When tetragonal Sc2TiRh5B2 (space group P4/mbm, no. 127) is calculated with DFT (r2SCAN), the imaginary part of the dielectric constant due to interband transitions at 3 eV is 21 and the imaginary part of the dielectric constant due to interband transitions at 5 eV is 13.
When monoclinic Sc6Te3SeS2 (space group C2/m, no. 12) is calculated with DFT (r2SCAN), the imaginary part of the dielectric constant due to interband transitions at 3 eV is 5.4 and the imaginary part of the dielectric constant due to interband transitions at 5 eV is 7.8.
When orthorhombic ScFeAl (space group Imma, no. 74) is calculated with DFT (r2SCAN), the imaginary part of the dielectric constant due to interband transitions at 0.5 eV is 59, the imaginary part of the dielectric constant due to interband transitions at 0.75 eV is 45, the imaginary part of the dielectric constant due to interband transitions at 1 eV is 33, the imaginary part of the dielectric constant due to interband transitions at 1.25 eV is 25, the imaginary part of the dielectric constant due to interband transitions at 1.5 eV is 21 and the imaginary part of the dielectric constant due to interband transitions at 2 eV is 16.
When tetragonal Ti2NbIr (space group P4_2/mmc, no. 131) is calculated with DFT (r2SCAN), the imaginary part of the dielectric constant due to interband transitions at 3 eV is 14 and the imaginary part of the dielectric constant due to interband transitions at 5 eV is 11.
We ran DFT (r2SCAN) on cubic Sc4Rh7Ge6 (space group Im-3m, no. 229) and found that its imaginary part of the dielectric constant due to interband transitions at 3 eV is 16 and its imaginary part of the dielectric constant due to interband transitions at 5 eV is 8.1.
When LuTiSi (space group P4/nmm) is calculated with DFT (r2SCAN), the imaginary part of the dielectric constant due to interband transitions at 3 eV is 14 and the imaginary part of the dielectric constant due to interband transitions at 5 eV is 6.9.
We ran DFT (r2SCAN) on tetragonal Zr2Ir5AlB2 (space group P4/mbm, no. 127) and found that its imaginary part of the dielectric constant due to interband transitions at 3 eV is 18 and its imaginary part of the dielectric constant due to interband transitions at 5 eV is 12.
We ran DFT (r2SCAN) on cubic CaMgAgAu (space group F-43m, no. 216) and found that its imaginary part of the dielectric constant due to interband transitions at 0.5 eV is 62, its imaginary part of the dielectric constant due to interband transitions at 0.75 eV is 63, its imaginary part of the dielectric constant due to interband transitions at 1 eV is 36, its imaginary part of the dielectric constant due to interband transitions at 1.25 eV is 22, its imaginary part of the dielectric constant due to interband transitions at 1.5 eV is 11 and its imaginary part of the dielectric constant due to interband transitions at 2 eV is 4.7.
We ran DFT (r2SCAN) on orthorhombic LiCa2Ge3 (space group Pnnm, no. 58) and found that its imaginary part of the dielectric constant due to interband transitions at 0.5 eV is 5.8, its imaginary part of the dielectric constant due to interband transitions at 0.75 eV is 3.5, its imaginary part of the dielectric constant due to interband transitions at 1 eV is 2.8, its imaginary part of the dielectric constant due to interband transitions at 1.25 eV is 4.8, its imaginary part of the dielectric constant due to interband transitions at 1.5 eV is 8.8 and its imaginary part of the dielectric constant due to interband transitions at 2 eV is 14.
We ran r²SCAN+rVV10 on tetragonal Ag5TeSe2 (space group I4/mmm, no. 139) and found that its imaginary part of the dielectric constant due to interband transitions at 3 eV is 9.3 and its imaginary part of the dielectric constant due to interband transitions at 5 eV is 9.5.
We ran DFT (r2SCAN) on Ni7Sn (space group Fm-3m) and found that its imaginary part of the dielectric constant due to interband transitions at 3 eV is 9.7 and its imaginary part of the dielectric constant due to interband transitions at 5 eV is 7.3.
When tetragonal LaNiCuP2 (space group I-4m2, no. 119) is calculated with DFT (r2SCAN), the imaginary part of the dielectric constant due to interband transitions at 0.5 eV is 44, the imaginary part of the dielectric constant due to interband transitions at 0.75 eV is 47, the imaginary part of the dielectric constant due to interband transitions at 1 eV is 28, the imaginary part of the dielectric constant due to interband transitions at 1.25 eV is 19, the imaginary part of the dielectric constant due to interband transitions at 1.5 eV is 14 and the imaginary part of the dielectric constant due to interband transitions at 2 eV is 10.
When tetragonal Rh2CoGa (space group P4/mmm, no. 123) is calculated with DFT (r2SCAN), the imaginary part of the dielectric constant due to interband transitions at 0.5 eV is 54, the imaginary part of the dielectric constant due to interband transitions at 0.75 eV is 34, the imaginary part of the dielectric constant due to interband transitions at 1 eV is 28, the imaginary part of the dielectric constant due to interband transitions at 1.25 eV is 26, the imaginary part of the dielectric constant due to interband transitions at 1.5 eV is 26 and the imaginary part of the dielectric constant due to interband transitions at 2 eV is 22.
We ran DFT (r2SCAN) on CrNi2Cu (space group P4/mmm) and found that its imaginary part of the dielectric constant due to interband transitions at 3 eV is 17 and its imaginary part of the dielectric constant due to interband transitions at 5 eV is 6.8.
When Ba2Rh3PdSb4 (space group P-4m2) is calculated with DFT (r2SCAN), the imaginary part of the dielectric constant due to interband transitions at 0.5 eV is 60, the imaginary part of the dielectric constant due to interband transitions at 0.75 eV is 42, the imaginary part of the dielectric constant due to interband transitions at 1 eV is 30, the imaginary part of the dielectric constant due to interband transitions at 1.25 eV is 22, the imaginary part of the dielectric constant due to interband transitions at 1.5 eV is 12 and the imaginary part of the dielectric constant due to interband transitions at 2 eV is 8.8.
When tetragonal Pt12AuIn3 (space group P4/mmm, no. 123) is calculated with DFT (r2SCAN), the imaginary part of the dielectric constant due to interband transitions at 3 eV is 13 and the imaginary part of the dielectric constant due to interband transitions at 5 eV is 5.9.
When tetragonal ordered ScRh2Ga0.5Al0.5 (space group P4/mmm, no. 123) is calculated with DFT (r2SCAN), the imaginary part of the dielectric constant due to interband transitions at 3 eV is 13 and the imaginary part of the dielectric constant due to interband transitions at 5 eV is 15.
We ran DFT (r2SCAN) on orthorhombic ordered ScAs0.25P0.75 (space group Cmmm, no. 65) and found that its imaginary part of the dielectric constant due to interband transitions at 0.5 eV is 2.9, its imaginary part of the dielectric constant due to interband transitions at 0.75 eV is 0.57, its imaginary part of the dielectric constant due to interband transitions at 1 eV is 4.2, its imaginary part of the dielectric constant due to interband transitions at 1.25 eV is 16, its imaginary part of the dielectric constant due to interband transitions at 1.5 eV is 16 and its imaginary part of the dielectric constant due to interband transitions at 2 eV is 14.
When tetragonal MgPd15Sb4 (space group P4/mmm, no. 123) is calculated with DFT (r2SCAN), the imaginary part of the dielectric constant due to interband transitions at 0.5 eV is 49, the imaginary part of the dielectric constant due to interband transitions at 0.75 eV is 50, the imaginary part of the dielectric constant due to interband transitions at 1 eV is 36, the imaginary part of the dielectric constant due to interband transitions at 1.25 eV is 33, the imaginary part of the dielectric constant due to interband transitions at 1.5 eV is 36 and the imaginary part of the dielectric constant due to interband transitions at 2 eV is 33.
When cubic CaMg3 (space group Fm-3m, no. 225) is calculated with DFT (r2SCAN), the imaginary part of the dielectric constant due to interband transitions at 3 eV is 5.9 and the imaginary part of the dielectric constant due to interband transitions at 5 eV is 1.5.
We ran r²SCAN+rVV10 on LaRhBi2 (space group I4/mmm) and found that its imaginary part of the dielectric constant due to interband transitions at 3 eV is 10 and its imaginary part of the dielectric constant due to interband transitions at 5 eV is 8.5.
We ran DFT (r2SCAN) on rhombohedral CaAg3Sn3 (space group R-3, no. 148) and found that its imaginary part of the dielectric constant due to interband transitions at 3 eV is 13 and its imaginary part of the dielectric constant due to interband transitions at 5 eV is 4.2.
When monoclinic NiRuP4 (space group P2/m, no. 10) is calculated with DFT (r2SCAN), the imaginary part of the dielectric constant due to interband transitions at 0.5 eV is 9.3, the imaginary part of the dielectric constant due to interband transitions at 0.75 eV is 10, the imaginary part of the dielectric constant due to interband transitions at 1 eV is 13, the imaginary part of the dielectric constant due to interband transitions at 1.25 eV is 14, the imaginary part of the dielectric constant due to interband transitions at 1.5 eV is 13 and the imaginary part of the dielectric constant due to interband transitions at 2 eV is 14.
When monoclinic Ta2V4Si3C3 (space group C2/c, no. 15) is calculated with DFT (r2SCAN), the imaginary part of the dielectric constant due to interband transitions at 3 eV is 14 and the imaginary part of the dielectric constant due to interband transitions at 5 eV is 13.